Computed values

InNbS2 (P-6m2) by DFT-r2SCAN -> reflectance trough wavelength 680 nm, reflectivity at the dip wavelength 29 %
CaHF (F-43m) by DFT-r2SCAN -> Bader partial charge averaged over Ca sites 1.61 e, Bader partial charge averaged over H sites -0.73 e, Bader partial charge averaged over F sites -0.88 e
La2HfN2S2 (I4/mmm) by DFT-r2SCAN -> energy above the ground-state hull 12 meV per atom, cohesive energy E_c 6.42 eV atom⁻¹, crystallographic density D_x 6.86 g cm⁻³, DFT+SOC formation energy -2.180 eV atom⁻¹
FrTa(AsO4)2 (C2/m) by r²SCAN shifted to the HSE06 gap -> refractive index at 589 nm for light polarized along b 1.73, a-axis refractive index at 589 nm 1.74, refractive index n for 589 nm light polarised normal to (001) 1.76
BaMg3TiN4 (Cm) by DFT-HSE06 -> calculated minimum direct band gap 3.63 eV, calculated fundamental gap including spin–orbit effects 3.32 eV
La3Pt2Ga3 (Cmcm) by DFT-r2SCAN -> unscreened free-carrier plasma energy ħω_p 3.07 eV, minimum Drude plasma frequency over polarization directions 2.37 eV, lowest volume plasmon energy E_p 12.75 eV, plasmonic FOM (−Re ε/Im ε) at 633 nm 0.58, total solar absorptance of an opaque surface 42 %, visible light transmittance of a 10 nm film 40 %
CaTi2Al20 (Fd-3m) by DFT-r2SCAN -> optical absorption per unit volume of a small spherical particle in water between 400 and 700 nm 9.2 μm²/μm³, optical absorption per unit volume of a small spherical particle in water between 700 and 1350 nm 2.2 μm²/μm³
Cs3NdSb2O6 (P-3m1) by r²SCAN shifted to the HSE06 gap -> refractive index extrapolated to infinite wavelength 1.88, electronic dielectric constant 3.54, n at 589 nm 1.94, zero-frequency electronic birefringence Δn(0) 0.068, Δn(589 nm) 0.083, V_d 22